Computed values

We ran rVV10 on trigonal TaTiSi$_{2}$C$_{4}$ (P3m1, #156) and found that its density of states within about 0.2 eV of the Fermi level is 0.298 states/eV per atom.
When rhombohedral CdZn$_{4}$Se$_{2}$Te$_{3}$ (R3m, #160) (+2% uniaxial strain along [1-100]) is calculated with Stillinger-Weber (force field) (remark: without LO-TO splitting), the highest zone-center phonon frequency is 310 cm-1.
We ran PBEsol on orthorhombic Li$_{3}$RhO$_{4}$ (Cmmm, #65) (+2% biaxial strain in the (010) plane, other dimensions held) and found that its highest zone-centre vibration of the computed cell is 654.4 cm⁻¹, its largest spin moment on one atom is 0.839 μB, its energy relative to the unstrained cell is 4.665 meV/atom and its mean in-plane stress, positive in tension is 4.074 GPa.
When monoclinic Y$_{2}$Fe$_{2}$CSi$_{2}$ (C2/m, #12) (at 1.5 GPa) is calculated with PET-OMat-S (machine-learned potential), the volume is 15.2 Å³/atom.
When trigonal Ti$_{5}$MoAl$_{2}$C$_{4}$ (P3m1, #156) is calculated with SevenNet-l3i5 (machine-learned potential), the lowest optical phonon at the zone centre (negative if imaginary) is 52.63 cm⁻¹.
We ran HSE06 on CsInS2 (C2/c) (on the lattice of CsGaS2) and found that its calculated band gap is 3.69 eV.
We ran HISS on monoclinic SnZnSeTe (Pm, #6) and found that its calculated smallest direct gap is 0.693 eV.
When tetragonal PtBaRb2O4 (I-4m2) is calculated with MACE-MPA-0 (machine-learned potential), the volume is 19.8 Å³/atom.
When Au2HgGeTe4 (I-42m) (+1% uniaxial strain along [100]) is calculated with HISS, the volume is 31.1 Å³/atom.
When LaGaOSeS (P21/m) is calculated with HSE06 (remark: doubtful), the hole mass (harmonic mean over directions) is 0.584 m_e.
When rhombohedral LaSc$_{2}$AlN$_{4}$ (R3m, #160) is calculated with r2SCAN, the density is 5.334 g/cm³, the mean distance to the nearest neighbour is 2.257 Å, the lattice constant a is 3.239 Å, the lattice constant c is 32.06 Å and the mean distance from the La site to its 6 nearest neighbours is 2.507 Å.
When orthorhombic BaTi$_{2}$N$_{3}$ (Immm, #71) is calculated with r2SCAN+SOC, the density of states within about 0.2 eV of the Fermi level is 0.376 states/eV per atom.